DFT results

Compound & Space group & Method & Result \\
\hline
ZrCuInGa & Pmmm & r2SCAN & In 5p orbital occupancy per atom 2.2; In 5p-band center vs. EF (occupied states) -3.48 eV; Ga 4s orbital occupancy per atom 1.1; Ga 4s-band center vs. EF (occupied states) -6.49 eV; Ga 4p orbital occupancy per atom 2.3; Ga 4p-band center vs. EF (occupied states) -3.04 eV \\
AgRh2S4 & Fd-3m & r2SCAN & Ag 4d orbital occupancy per atom 9.7; Ag 4d-band center vs. EF (occupied states) -3.92 eV; Rh 4d orbital occupancy per atom 7.8; Rh 4d-band center vs. EF (occupied states) -2.68 eV; S 3p orbital occupancy per atom 4.5; S 3p-band center vs. EF (occupied states) -3.69 eV \\